Al2NP (space group R3m, No. 160), +1% biaxial strain in the (0001) plane by PET-OMat-S+D3(BJ) (machine-learned potential) → lowest optical phonon frequency at Γ (imaginary shown as negative) 149.7 cm^-1
Nb2Ti6Si7Ge (space group Pmmm, No. 47) by optB88-vdW → V/N 15.5 Å^3/atom
MnCoPtPd (space group Pmmm, No. 47), on the lattice of MnCoPtNi by revPBE → density of states N(E) averaged over approximately EF ± 0.2 eV 1.123 states/eV per atom, ⟨vF⟩ 2.839 10⁵ m/s, near-EF spin polarization 35.87 %, largest on-site spin moment 2.908 Bohr magnetons
Ag2InScO4 (space group P-3m1) by GW (G0W0 from PBE) → theoretical direct band gap 2.731 eV
CrGeTe2 (space group Pnnm), +1.6% biaxial strain in the (001) plane, other dimensions held by BLYP → theoretical E_gap 0.00 eV
MgZnO2 (space group P4/mmm, No. 123), -3% biaxial strain in the (001) plane by vdW-DF-cx → theoretical E_gap 1.81 eV; vs expt.: Mg0.5Zn0.5O (alloy): band gap 4.5 eV (film)
MoAl3 (space group I4/mmm, No. 139) by PBEsol (remark: without LO-TO splitting) → highest-frequency Γ mode without LO–TO splitting 380 cm^-1
Al2SeS (space group P-6m2, No. 187), +0.8% biaxial strain in the (0001) plane by GLLB-SC → theoretical E_gap 2.23 eV
GeHf3O8 (space group C2, No. 5), +2.25% shear strain between [001] and [010] by WC → me* 0.80 m_0
GaAl2As3 (space group Imm2, No. 44) by PET-OMat-S (machine-learned potential) → G_VRH 39.75 GPa, modulus of elasticity (Hill average) 98.84 GPa
zinc-blende SiGe (space group F-43m) by PW91 → K0 74 GPa
MoGeO4 (space group Cmmm, No. 65) by PBE → E_f -1.70 eV/atom